Simulation summary

| Formula | Method | Remark | σ of the lowest single-hop migration energy E$_m$ of H$_2$ over void-adjacent sites (q = 0) [eV] |
|---|---|---|---|
| interstitial molecular H$_2$ in amorphous In-Ga-Zn-O with In:Ga:Zn of 4:1:1 | DFT (r2SCAN) | a learned potential made the glass; not checked against measurements | 0.71 |